Computed values

CoNi4O8 (C2/m, no. 12), Pt_Ni (site 3 of 3), 1 in every 8 substituted / DFT-r2SCAN (remark: doubtful: two programs disagree under PBEsol) / substitution energy E_sub: 1.6 eV
GeMg2N4Sn (Pc, no. 7) / DD-r2SCANH / calculated VBM–CBM gap: 3.6 eV
AsN2S2Y6 (C2/m, no. 12), Ti_Y (site 1 of 2), 1 in every 24 substituted / r2SCAN+D3(BJ)-ATM / average DOS within approximately ±0.4 eV of the Fermi level: 0.392 states/eV per atom
AsBaCu (P-6m2, no. 187) / rev-vdW-DF2 / average DOS within approximately ±0.4 eV of the Fermi level: 0.373 states/eV per atom
PbSe2Sn2Te (11-20) surface (P3m1, no. 156), film 4.3 angstroms in thickness / DFT-PBEsol / surface energy γ: 0.2 J m-2
Ga6Ni5 (Immm, no. 71) / SevenNet-0 (machine-learned potential) / VRH shear modulus G: 26.80 GPa / Young's modulus (Voigt–Reuss–Hill average): 75.67 GPa / ν_VRH: 0.412 / aggregate compressional wave velocity VP: 4.656 km/s / speed of sound (shear waves, polycrystal): 1.803 km/s / Debye temperature derived from elastic moduli: 258.6 K
AlCu2InO4 (Pmma, no. 51), neutral In_i, 32-atom cell, μi = μi(pure element) / r2SCAN+D3(BJ)-ATM (remark: doubtful: it includes the strain energy of another functional's geometry) / E_form: 3.4 eV
AsRhTe, (001)-oriented slab, approx. thickness 12 Å, Sb instead of the outermost As / DFT-r2SCAN / VBM depth below vacuum: 4.9 eV
AlNTi (100) surface (I-4m2, no. 119), film 6.2 angstroms in thickness / DFT-HSE06 / average DOS within approximately ±0.2 eV of the Fermi level: 0.301 states/eV per atom
Co4Ni4PdPt4 (I4/m, no. 87) / EAM (force field) / bulk modulus K: 203 GPa
GeRu6Si5 (Pmmm, no. 47), Ag_Ru (14-fold site), 1 in every 12 substituted / MS-B86bl / average DOS within approximately ±0.4 eV of the Fermi level: 0.312 states/eV per atom
As2In3Sb (Cmc2_1, no. 36) / DFT (LDA) (remark: doubtful: it includes the strain energy of another functional's geometry) / ΔEf: -0.1 eV per atom
Ga2InLa4 (R-3m, no. 166), Si_In, 1 in every 4 substituted / SG4 / average DOS within approximately ±0.4 eV of the Fermi level: 0.990 states/eV per atom
AlS10Te6Zn15 (P1, no. 1) / DFT-HSE06 (remark: doubtful) / maximum local spin moment: 0.000 μ_B
ClI3MoO (Cm, no. 8) / rev-vdW-DF2 / ΔEf: -1.0 eV per atom
aluminum nitride (Fm-3m, no. 225), B_Al, 1 in every 16 substituted / PET-OMat-S (machine-learned potential) / substitution energy E_sub: 3.0 eV